DFT (r2SCAN) gives a neutral arsenic-site vacancy (site 4 of 8) in rhombohedral AlIn₇As₈ (R3m) (vs. pure elements, 48 atoms/cell) (remark: doubtful) a formation energy of 2.9 eV.
r2SCAN+D3(BJ)-ATM predicts that neutral interstitial hydrogen in hexagonal Tl₃OAt (P6₃/mmc) (vs. pure elements, 30 atoms/cell) (remark: doubtful: it includes the strain energy of another functional's geometry) has a formation energy of 2.0 eV.
PET-OMat-S (machine-learned potential) predicts that a neutral Nb-on-Pd antisite (site 2 of 4) in Hf2NbPd9 (P4/mmm) (24-atom cell, from the pure elements) has a formation energy of 2.4 eV.
DFT (r2SCAN) gives a neutral calcium antisite on the aluminum site (site 3 of 3) in tetragonal Al₄Pd₃PtCa₂ (P4̄m2) (vs. pure elements, 40 atoms/cell) a formation energy of 1.4 eV.
DFT (r2SCAN) gives a neutral oxygen-site vacancy in tetragonal TiBaLi₂O₄ (I4̄2m) (vs. pure elements, 32 atoms/cell) a formation energy of 6.5 eV.
hybrid DFT (HSE06) gives a neutral silicon antisite on the silver site in tetragonal AgMg₂BaSi (I4mm) (vs. pure elements, 25 atoms/cell) (remark: doubtful: it includes the strain energy of another functional's geometry) a formation energy of -0.4 eV.
r2SCAN+D3(BJ) gives a neutral sulfur-site vacancy (site 1 of 8) in trigonal VWTa₂S₈ (P3m1) (vs. pure elements, 36 atoms/cell) (remark: doubtful: it includes the strain energy of another functional's geometry) a formation energy of 3.1 eV.
vdW-DF3-opt1 predicts that a neutral aluminum antisite on the hafnium site in orthorhombic Al₃Zr₂Hf₂ (Cmmm) (vs. pure elements, 28 atoms/cell) (remark: doubtful: it includes the strain energy of another functional's geometry) has a formation energy of 0.6 eV.
DFT (r2SCAN) predicts that a neutral gallium antisite on the iron site in tetragonal Ga₄Fe₄Y₃ (I4̄2m) (vs. pure elements, 33 atoms/cell) has a formation energy of -0.8 eV.
r2SCAN+rVV10 predicts that a neutral gallium antisite on the magnesium site in tetragonal GaTiMg₂ (P4/mmm) (vs. pure elements, 32 atoms/cell) has a formation energy of -0.8 eV.
OFR2 predicts that a neutral Cu interstitial in SnGe2Si5 (P-42m) (32-atom cell, from the pure elements) (remark: doubtful: it includes the strain energy of another functional's geometry) has a formation energy of 1.6 eV.
rev-vdW-DF2 gives a neutral tellurium antisite on the molybdenum site (site 1 of 3) in monoclinic Mo₃TaSe₆Te₂ (Cm) (vs. pure elements, 24 atoms/cell) (remark: doubtful: it includes the strain energy of another functional's geometry) a formation energy of 4.2 eV.